Mg on Hf's site near the interface of amorphous HfO2 on amorphous SiO2, 0.2 Å into the amorphous SiO2 from interface 2, at a site bonded to 7 O by TASK (remark: one site in one model; a metastable level in HSE06; includes a wider rearrangement of the stack; involves a charge at which the stack's own anions bond to each other; not converged with the cell's size; the same calculation in HSE06 missed its lab check) → thermodynamic charge-state transition energy (0/-1) measured from the valence band top of amorphous HfO2 0.87 eV
alpha-quartz SiO2 in P3221, Ge_Si-S_O pair, charge +1, spin 1/2, about C1 symmetry, nucleus: O with 2 Si at 1.62 Å, 3.31 Å from the atom with the most spin by HSE → PAW-sphere p spin population of the atom 0.009 electrons
hydroxylated (110) face of rutile SnO2 with 4.7 terminal OH and 4.7 bridging OH per nm², reaction O-H* + O-GaEt2* → (O)2GaEt* + C2H6 (later ligand exchange; following O-H* + GaEt3 → O-GaEt2* + C2H6; the grafted Ga is bonded to one O and one OH of the surface), surface cell area 1.29 nm² by transition-state theory on rev-vdW-DF2//r2SCAN+rVV10 (remark: r2SCAN+rVV10 missed its lab check on barriers; a lower path may exist; other bonds change too; sensitive to the slab's thickness) → log₁₀ of the first-order rate constant for barrier crossing at 100 °C, in s⁻¹ -2.3, log₁₀ of the first-order rate constant for barrier crossing at 200 °C, in s⁻¹ 0.8, log₁₀ of the first-order rate constant for barrier crossing at 300 °C, in s⁻¹ 2.7, log₁₀ of the first-order rate constant for barrier crossing at 400 °C, in s⁻¹ 4.1
CH3(ads) on Ir(111) with an initial acetylacetonate coverage of 3.1 per nm², 1.61 nm² cell, acac: acetylacetonate by RPBE//rev-vdW-DF2 (remark: the same calculation in rev-vdW-DF2 missed its lab check on clean surfaces; the layer rearranges into a higher form than its reference, and a lower one may exist; the layer has a lower arrangement that the search missed; the search may have missed a lower arrangement of the layer) → binding energy to the surface (negative if bound) -0.94 eV
the second transition state in the aqueous cleavage of the Si-O bond of Si(OSiH3)(CH3)2-OSiH3 (a cluster model of a low-k organosilicate) by HF2⁻ with NH4⁺, 3 further explicit waters, etchant at 1 mol/L, its parts already together, associative path; at this point: Si-O breaks and 2 H transfers by ωB97M-V/SMD//B3LYP-D4 → Wiberg bond index (WBI) for the Si-O bond to the departing group 0.40, IAO charge on the central Si atom 1.68 e, IAO-derived partial atomic charge on the O being displaced -0.92 e
isolated slab with 4 metal-atom layers built from bulk ferroelectric Pca21 HfO2 in the (001) orientation, c as the polar axis, 1×2 slab, 1 O²⁻ removed from the negative side and placed on the positive side in each 52 Å² cell by r2SCAN+rVV10 (remark: not checked against measurements; it may have no barrier to the lower form; only metastable) → average metal–oxygen bond distance for O bonded to 2 cations at the positively poled surface 1.98 Å, mean QTAIM charge of O with 2 nearest-neighbour cations at the polarisation's positive face -1.26 e, average metal–oxygen bond distance for O bonded to 3 cations at the positively poled surface 2.06 Å, mean QTAIM charge of O with 3 nearest-neighbour cations at the polarisation's positive face -1.27 e, average metal–oxygen bond distance for O bonded to 4 cations at the positively poled surface 2.23 Å, mean QTAIM charge of O with 4 nearest-neighbour cations at the polarisation's positive face -1.37 e
HfO2/SiO2 bilayer on (001) silicon, Si atom (bonded to 1 F at 1.60 Å, 1 O at 1.62 Å and 2 Si at 2.33 to 2.34 Å; bonded to the added F; 0.5 Å into the Si from the Si/SiO2 interface at the channel's lower face) at a Si dangling bond (backed by two Si and one O) with added F (charge 0; 0.1 Å into the amorphous SiO2 from the Si/SiO2 interface at the channel's lower face) in a stack by HSE06 ΔSCF (remark: atoms' shifts narrowly missed their lab check; one small model of the interface; the frozen core made Si's shifts 12% too large in test molecules) → change in the same atom's Si 2p binding energy on introducing the defect 0.86 eV
WSe2, recoiling Se atom, 2H polytype, bonded to 3 W, 150-atom cell at 0 K, at r2SCAN+rVV10's lattice, kicked along [-1 0.24 0.76 0.03], 38° from pointing at a bonded neighbour, on a line that passes 1.0 Å from the Se atom 3.1 Å ahead, one trajectory after a recoil of 27.1 eV by r2SCAN molecular dynamics → potential energy relative to the perfect crystal at 61.49 fs 15.37 eV, potential energy relative to the perfect crystal at 93.31 fs 20.31 eV, potential energy relative to the perfect crystal at 141.98 fs 19.76 eV, potential energy relative to the perfect crystal at 206.88 fs 17.71 eV, potential energy relative to the perfect crystal at 311.6 fs 17.99 eV, potential energy relative to the perfect crystal at 463.81 fs 14.13 eV